r²SCAN run on Pb2Sb2O7 (Ima2) finished: powder d = 1.25 pm/V, largest d with pump and harmonic polarised alike = 1.71 pm/V, Miller ratio = 0.020 pm/V
r²SCAN run on rhombohedral ordered Mg0.5Cd0.5S (R3m) finished: powder d = 5.40 pm/V, largest d with pump and harmonic polarised alike = 7.46 pm/V, Miller ratio = 0.123 pm/V
r²SCAN run on orthorhombic AlInSe3 (Cmc2_1) finished: powder d = 11.5 pm/V, largest d with pump and harmonic polarised alike = 16.4 pm/V, Miller ratio = 0.061 pm/V
r²SCAN run on orthorhombic CdO3Ti (Pmc2_1) finished: powder d = 12.3 pm/V, largest d with pump and harmonic polarised alike = 19.4 pm/V, Miller ratio = 0.088 pm/V